DFT results

r2SCAN ΔSCF on r2SCAN+rVV10 geometries predicts that a Sb atom (in C6H18Cl2GeSbSi2; bonded to Ge and 2 Si) of the adsorbed product of the step O-GeCl3* + Sb(SiMe3)3 → O-GeCl2(Sb(SiMe3)2)* + SiMe3Cl (earlier: GeCl4 binds at O-H and loses Cl as HCl) on (101)-oriented α-cristobalite SiO2 with a single-silanol surface concentration of 4.9 × 10¹⁴ cm⁻² (θ = 0.61 nm⁻²) (remark: not checked against measurements; the product may have lower forms; less sure, as electrons probably drifted into a level that the hole pulls down) has a core-level Sb 3d5/2 binding-energy shift (relative to Sb bonded to 3 Si in gaseous Sb(SiMe3)3) of 0.95 eV and a final-state (screening) part of the Sb 3d5/2 shift (relative to Sb bonded to 3 Si in gaseous Sb(SiMe3)3) of -0.60 eV.